Computed values

When the reaction Al(CH3)3(g) → Al(CH3)2* + CH3* (dissociative adsorption; Al(CH3)2 goes to the P atom and CH3 to the Ga atom) at the two atoms of one dimer (bare Ga and bare P) on clean GaP(001)-(2×4) in the mixed-dimer model (2.36 nm² simulation cell) is calculated with HSE06-D3(BJ)//r2SCAN+rVV10 (remark: not checked against measurements), the energy of adsorption before reaction, with negative values for bound states is -1.49 eV and the E_rxn (product vs. separated reactants) is -1.52 eV.

We ran ωB97M-V/SMD//B3LYP-D4 with no outer waters and a literature proton hydration energy on the aqueous [TiF2(OH)3(H2O)]⁻/[TiF2(OH)3(H2O)]²⁻ couple (remark: this method missed its lab check; the method's mean absolute error on like measurements is 0.49 V) and found that its standard half-cell reduction potential versus SHE is -1.37 V.

When Si on the Y site neighboring Si on the Y site (Si_Y–Si_Y) in C-type Y2O3 (+1 charge state, spin-1/2, at Y sites with 6 and 6 O neighbors at average distances of 2.28 and 2.28 Å respectively, near-C1 symmetry) is calculated with DD-PBE0 on HSE06 geometries (remark: this charge is never the stable one), the integrated spin density summed over all O sites is 0.36 electrons, the integrated spin density summed over all Si sites is 0.01 electrons and the integrated spin density summed over all Y sites is 0.64 electrons.

We ran G0W0@ωB97X-D3(BJ)//ωB97X-D3(BJ) on gaseous PhEt (name: ethylbenzene) and found that its ionisation energy of occupied level 1, counted from the highest, degenerate levels grouped is 8.9 eV, its ionisation energy of occupied level 2, counted from the highest, degenerate levels grouped is 9.1 eV, its ionisation energy of occupied level 3, counted from the highest, degenerate levels grouped is 11.9 eV, its ionisation energy of occupied level 4, counted from the highest, degenerate levels grouped is 12.3 eV, its ionisation energy of occupied level 5, counted from the highest, degenerate levels grouped is 12.6 eV and its ionisation energy of occupied level 6, counted from the highest, degenerate levels grouped is 13.1 eV.

We ran HSE on Sc on Hf's site next to Y on Zr's site in HfZrO4 (Pc) (polar orthorhombic phase, Hf and Zr in alternate (001) planes, charge -1, spin 1/2, about C1 symmetry, nucleus: O with 2 Hf at 2.04 to 2.24 Å and 1 Zr at 2.18 Å, 2.45 Å from the atom with the most spin) (remark: this charge is never the stable one) and found that its ¹⁷O hyperfine coupling (A_xx + A_yy + A_zz)/3 is -27.5 MHz, its ¹⁷O anisotropic HFCC A_aniso (A∥ = A_iso + 2A_aniso) is -26.1 MHz, its C_Q(¹⁷O) is -2.55 MHz, its EFG asymmetry (V_xx − V_yy)/V_zz is 0.82, its spin density integrated over the atom's Voronoi cell is 0.154 electrons and its site-projected net spin of s character (PAW sphere) is 0.005 electrons.

When an H atom (of a hydroxyl; nearest O at 0.983 and 1.90 Å; its O has Zn at 1.99 Å (which has 4 O), Ga at 2.04 Å (5 O), Zn at 2.17 Å (4 O)) at an O vacancy holding two H (charge +2; as one H on metal and a hydroxyl; the missing O was bonded to 1 In, 1 Ga and 1 Zn; nearest metals Ga at 2.1 Å, Zn at 2.2 Å, In at 2.7 Å, Ga at 2.8 Å and Zn at 3.1 Å) in amorphous multicomponent oxide with In, Ga and Zn cations in a mole ratio of 1:4:1 is calculated with r²SCAN (remark: such values missed their lab check, which had only other elements; a learned potential made the glass), the ²H C_Q is 0.243 MHz and the electric-field-gradient (EFG) asymmetry η is 0.03.

We ran r2SCAN with half a core hole on an O atom (neighbours Ga at 1.84 Å (which has 4 O), Zn at 1.95 Å (4 O), In at 2.12 Å (5 O)) in amorphous InGaZnO4 (cooled at 3 K/ps) (defect-free, quenched sample 7, 1 eV broadening, energy scale calibrated to ZnO's measured peak) (remark: not checked against measurements; a learned potential made the glass) and found that its σ_peak (O K-edge absorption, 1st of 2 peaks) is 0.88 Mb and its absolute height of the 2nd of 2 peaks in the oxygen K-edge absorption spectrum is 1.10 Mb.

We ran HSE06 on r2SCAN geometries on a Ga atom (bonded to 4 O; 3.26 Å from the defect) at interstitial H (charge -1; as a hydroxyl; nearest metals Ga at 2.4 Å, In at 2.5 Å, In at 2.6 Å, Ga at 3.1 Å and In at 3.2 Å) in amorphous In-Ga mixed oxide with a molar In-to-Ga ratio of 1:1 (remark: such values missed their lab check; a learned potential made the glass; metals trap two of the electrons, and in HSE06 such forms are almost never as stable as charge +1; includes a lasting rearrangement of the glass) and found that its gallium-71 quadrupolar coupling C_Q is -18.9 MHz.

We ran r2SCAN + harmonic transition-state theory on O interstitial migration in Mo2C (#60) (along [001], the fastest diffusion direction) (remark: not checked against measurements; the lowest interstitial has a host atom off its site, which may take a high barrier to reach; in the undisturbed crystal it would dissolve less, bind to vacancies more strongly and perhaps move faster; most of the impurity would be trapped at vacancies, so a measured diffusivity would be lower; reaching this path from the most stable site may cost more) and found that its base-10 logarithm of the diffusivity D (m²/s) at 100 °C is -17.8, its base-10 logarithm of the diffusivity D (m²/s) at 400 °C is -12.9, its base-10 logarithm of the diffusivity D (m²/s) at 800 °C is -10.6, its activation energy for diffusion from the Arrhenius slope at 400 °C is 0.81 eV and its common logarithm of the diffusion frequency factor D₀ in m²/s at 400 °C is -6.8.

We ran ωB97X-D3(BJ) on the transition state of the gas-phase ligand exchange BBr3 + GeH4 → BHBr2 + GeH3Br (singlet path) and found that its incipient Ge–Br bond distance is 2.67 Å and its MBO(Ge···Br) for the bond being formed is 0.43.

When a Zn atom (bonded to 4 O; 3.57 Å from the defect) at an O vacancy holding one H (charge -1; as H on metal; the missing O was bonded to 1 In and 3 Zn; nearest metals Zn at 1.8 Å, Zn at 2.0 Å, Zn at 2.2 Å, In at 2.7 Å and Zn at 3.0 Å) in amorphous In-Zn mixed oxide with a molar In-to-Zn ratio of 1:5 is calculated with LAK on r2SCAN geometries (remark: such values missed their lab check; a learned potential made the glass; it may ionize in a larger cell; metals trap two of the electrons, and in HSE06 such forms are almost never as stable as charge +1; includes a lasting rearrangement of the glass), the ⁶⁷Zn C_Q is 15.2 MHz.

We ran harmonic transition-state theory on rev-vdW-DF2 on the SiH2Cl–Cl bond-breaking step SiH2Cl2* → SiH2Cl* + Cl* on Si-terminated TaSi2(10-12) with 7.9 CH3O nm⁻² preadsorbed (periodic surface cell of 1.53 square nanometres) (remark: this method missed its lab check on clean surfaces' barriers; the surface itself rearranges; the layer rearranges into a lower form than its reference; an adsorbed state may be short-lived; it may split as it lands; the layer has a lower arrangement that the search missed; the saddle has no imaginary mode on a rigid slab; counts from the reactant's rearranged layer; the top may be too high, as its layer is in a higher form than the reactant's; the search may have missed a lower arrangement of the layer; may include a further rebuilding of the surface; a lower path, on which other bonds change too, may exist; the barrier may be too low, as DFT didn't follow the whole path) and found that its base-10 logarithm of the forward reaction rate constant in s⁻¹ at 200 °C is 0.6, its base-10 logarithm of the forward reaction rate constant in s⁻¹ at 300 °C is 2.3 and its base-10 logarithm of the forward reaction rate constant in s⁻¹ at 400 °C is 3.5.

We ran r²SCAN on AlP (F-43m) with C on 1.56% of the P sites (3.8×10²⁰ cm⁻³) (periodic array of neutral dopants, at the undoped r2SCAN lattice, no spin-orbit coupling) (remark: not checked against measurements) and found that its rms hole–impurity matrix element times supercell volume at momentum transfer 0.50 Å⁻¹, 0.12 eV from the band edge is 11 eV Å³.

When a W atom (bonded to 1 N at 1.90 Å, 1 O at 1.94 Å and 5 W at 2.61 to 3.27 Å; bonded to the added N; in the electrode's outer plane that the polarization points towards) at interstitial N (in the electrode's outer plane that the polarization points towards) in a stack of W(001)/Hf0.5Zr0.5O2 (orthorhombic)/W(001) + 6.0 O/nm² is calculated with PBEsol ΔSCF on r2SCAN geometries (remark: atoms' shifts narrowly missed their lab check; one small model of the interface; the stack has a lower, rebuilt form; atoms move off their sites), the Fermi-level-referenced W 4f7/2 binding energy (calibrated with one measured line) is 31.49 eV, the W 4f core-level shift relative to the mean binding energy inside the defect-free electrode is 0.44 eV, the W 4f binding energy shift due to initial-state effects, relative to the line averaged over the electrode interior before the defect is introduced is 0.55 eV and the screening contribution to the W 4f binding-energy shift, referenced to the average inside the electrode of the defect-free stack is -0.11 eV.

We ran HSE06-D3(BJ)//r2SCAN+rVV10 on the etch step *GaCl2 + HCl(g) → *GaCl2-Cl + H (on 1 As), where Cl is shared with Ga (HCl splitting its H-Cl bond; once the site has reacted with 2 HCl) on bare GaAs(110) (1.35 nm² cell) (remark: not checked against measurements; the molecule first splits at other atoms) and found that its barrier from an intermediate, ΔE_a is 1.12 eV, its ΔE_TS vs. isolated reactants is -0.08 eV and its reverse barrier from an intermediate is 1.55 eV.

When vanadium on the Ti site in tetragonal SrTiO3 (total magnetic moment 0 μB for q = +1 and 1 μB for q = 0) is calculated with r²SCAN (remark: the carrier changes its orbital on the way; depends on the cell's size; may include a distortion of the host itself; such barriers missed their lab check, and real ones can be far lower), the E_b (Marcus), electron capture, q = +1 is 0.02 eV, the classical hole capture barrier at charge 0 from the configuration coordinate diagram is 0.23 eV and the Marcus-theory energy barrier to hole capture, initial charge 0 is 0.18 eV.

We ran RPBE on r2SCAN geometries on Mn on the Rh site (Mn_Rh) in RhAl (#221) (remark: not checked against measurements) and found that its solution energy of Mn relative to bulk Mn and bulk Rh is 1.56 eV.

We ran optB88-vdW//rev-vdW-DF2 on AlCl3 adsorbed on Al-terminated RuAl(100) precovered with 1.9 chd per nm² (1.61 nm² cell, chd: 1,3-cyclohexadiene) (remark: the same calculation in rev-vdW-DF2 missed its lab check on clean surfaces) and found that its surface binding energy of the adsorbate, E_b (negative if bound) is -2.76 eV.

We ran PBEsol on r2SCAN geometries on the recoil ejection of O from the surface of rearranged form of fluorinated wurtzite ZnO(10-10), with F (kick along the outward normal to the O atom, which has 3 O-Zn bonds to the surface and lies 1.73 Å below the highest atom, 1.34 nm² cell at 0 K) (remark: not checked against measurements) and found that its energy cost of removing a neutral oxygen atom with all atomic positions fixed is 6.89 eV.

When Ta on the Hf site neighboring C on the O site (Ta_Hf–C_O) in baddeleyite-type HfO2 (most stable geometry for each charge state) is calculated with HSE (remark: not checked against measurements), the lowest principal elastic dipole moment at charge -1 and E_F = E_v (positive sign: defect expands the lattice) is -1.0 eV, the intermediate principal component of the defect elastic dipole in charge state -1, Fermi energy at the valence-band maximum, positive for a defect that expands the host is 1.1 eV and the largest principal elastic dipole component, q = -1, Fermi level referenced to and set at the VBM (positive sign for lattice dilation) is 4.9 eV.

We ran TASK on an As vacancy near the interface of pseudomorphic In0.5Al0.5As on In0.5Ga0.5As(001) (2.2 Å into the In0.5Al0.5As from interface 1, at a site bonded to 2 Al + 2 In) (remark: one site in one model; one charge is only metastable; includes a wider rearrangement of the stack; the same calculation in HSE06 missed its lab check) and found that its (-1/-2) charge transition level above the VBM of In0.5Ga0.5As is 1.37 eV.

We ran r²SCAN on Zn on the Ga site neighboring C on the O site (Zn_Ga–C_O) in monoclinic Ga2O3 (most stable geometry for each charge state) (remark: the supercell may bias an open shell's anisotropy; not checked against measurements) and found that its strain derivative of the formation energy in charge state 0 under tensile biaxial strain in the (001) plane is -204 meV/% and its strain derivative of the defect formation energy under uniaxial tension along [100], charge state 0 is -111 meV/%.

We ran HSE06 on r2SCAN geometries on a Ga atom (bonded to 4 O; 3.43 Å from the defect) at interstitial H (charge -1; as a hydroxyl; nearest metals Zn at 2.4 Å, Zn at 2.4 Å, Ga at 2.5 Å, Zn at 2.9 Å and Zn at 3.1 Å) in amorphous Ga-Zn mixed oxide with a molar Ga-to-Zn ratio of 1:2 (remark: such values missed their lab check; a learned potential made the glass; metals trap two of the electrons, and in HSE06 such forms are almost never as stable as charge +1; includes a lasting rearrangement of the glass) and found that its gallium-71 quadrupolar coupling C_Q is -11.5 MHz.

When the aqueous equilibrium [Ag(NO3)(H2O)3] + NO3⁻ ⇌ [Ag(NO3)2(H2O)2]⁻ + H2O (ligand, in any protonation state: nitrate) is calculated with r2SCAN-D4/SMD//B3LYP-D4 with 12 explicit outer waters (remark: the same calculation in ωB97M-V/SMD missed its lab check; the method's mean absolute error on like measurements is 2.9 log units), the log₁₀ K_bind (25 °C) is -1.8.

We ran r2SCAN+rVV10 on the etch reaction W(s) + CO(g) → W(CO)(g) of W(s) (Im-3m) (remark: not checked against measurements) and found that its overall reaction energy per atom removed is 7.02 eV.

When F atoms dispersed at random in the lattice interstices of CuAl2 (#140) (N_defects/N_sites = 11.9/100) is calculated with GGA-PBEsol (remark: a cell changed shape, which a film might not allow), the d_min(F–F) is 4.27 Å, the minimum interatomic distance r_min for F-Cu pairs is 3.18 Å, the minimum interatomic distance r_min for F-Al pairs is 1.78 Å, the d_min(Cu–Cu) is 2.48 Å, the minimum interatomic distance r_min for Cu-Al pairs is 2.46 Å and the d_min(Al–Al) is 2.63 Å.

When an O vacancy with one H 4.0 Å away (charge 0; as H on metal; the missing O was bonded to 4 Zn; the metals nearest to the vacant site are Zn at 1.7 Å, Zn at 1.9 Å, Zn at 2.0 Å, In at 2.5 Å and Zn at 3.2 Å) in amorphous In-Ga-Zn oxide (In:Ga:Zn = 5:1:6) is calculated with HSE06 on r2SCAN geometries (remark: not checked against measurements; a learned potential made the glass; it may ionize in a larger cell; this form is never the stable one in HSE06), the rms width of the whole ESR spectrum from In, Ga and H hyperfine coupling is 21.4 mT, the square root of the second central moment of the full EPR spectrum due to In, Ga and H hyperfine interactions without the nucleus contributing most is 15.0 mT and the spin participation number divided by the number of atoms in the cell (N ≈ 160) is 0.068.

When the reaction H2O* + I* → HI* + OH* on Ni/Si-terminated NiSi(010) (axes b < a < c) is calculated with harmonic transition-state theory on rev-vdW-DF2 (remark: this method missed its lab check on barriers), the log10 k_fwd (s⁻¹ per site, unit coverages) at 200 °C is 4.5, the log10 k_fwd (s⁻¹ per site, unit coverages) at 300 °C is 6.0, the log10 k_fwd (s⁻¹ per site, unit coverages) at 400 °C is 7.0 and the log10(k_rev/s⁻¹) at 300 °C, per site at unit coverages is 9.2.

When a freestanding 0.85 nm (110) film of AuAl2 (#225) (4-layer slab) is calculated with r²SCAN (remark: not checked against measurements), the energy ΔE above the bulk crystalline phase (T = 0 K) is 0.361 eV/atom and the excess energy per unit nominal surface area at 0 K is 1.36 J/m².

We ran r2SCAN+rVV10 on the etch step (*C)3Si• + CH2F2(g) → (*C)3SiF + CH2F(g) (the dangling bond taking F from CH2F2) on 4H-SiC(0001):H (1 H per top Si) (lateral cell size: 0.98 nm²) (remark: not checked against measurements; on the hexagonally stacked one of this polytype's two terraces) and found that its energy change on adsorption of the intact reactant (negative if bound) is -0.15 eV, its energy of the separated products relative to the separated reactants is -1.49 eV, its final-state energy relative to the separated reactants (products still adsorbed) is -1.64 eV and its desorption energy of the gas-phase product is 0.15 eV.

When a near-interface oxygen interstitial in SiO2/4H-SiC(11-20) (7.4 Å into 4H-SiC from interface 2, configuration with 1 C + 2 Si neighbours in the +2 state and 4 Si neighbours in the -2 state) is calculated with HISS (remark: one site in one model; the same calculation in HSE06 missed its lab check), the spacing of the (q/q−1) and (q+1/q) charge transition levels, U_eff = ε(q/q−1) − ε(q+1/q), at q = +1 is 0.89 eV and the spacing of the (q/q−1) and (q+1/q) charge transition levels, U_eff = ε(q/q−1) − ε(q+1/q), at q = 0 is 3.40 eV.

When the reaction AlH3(N(CH3)3)* → AlH3* + N(CH3)3* on Al/Co-terminated CoAl(110) precovered with 17.6 Co per nm² (periodic surface cell of 0.91 square nanometres) is calculated with harmonic transition-state theory on r2SCAN+rVV10//rev-vdW-DF2 (remark: the same calculation in rev-vdW-DF2 missed its lab check on clean surfaces' barriers; the barrier may be far too high, as the path may not begin at the reactant's lowest pose; the energy of spin polarization is rev-vdW-DF2's; the path may rise further; only an estimate, as no saddle converged; the slab's lower magnetic state isn't used; may be too fast, as any rise to the separated fragments isn't counted; further bonds break past the saddle), the log10 of the fraction of gas-phase collisions with the surface that lead to reaction at 300 °C is -4.0.